Compound, Space group, Method, Formation energy [eV/atom], measured
Gd₂B₃C₂, Cmmm, r2SCAN, -0.55, -
VBiSbO₆, C2/c, r2SCAN+U, -1.87, -
Ho₂CuS₂O₁₄Te₂, P-1, r2SCAN, -2.00, -
VAs₂, C2/m, r2SCAN, -0.43, -
CdI2-type MgI₂, -, r2SCAN+rVV10, -1.22, "formation enthalpy = -366.9 kJ/mol (hexagonal, 298 K)"
Ca4SiN4, P21/c, r2SCAN, -1.26, -
α-Mg₃As₂, -, r2SCAN, -0.79, "formation enthalpy = -421 kJ/mol, or -0.873 eV/atom (cubic)"
Bi₂EuO₄I, P4/mmm, r2SCAN, -1.88, -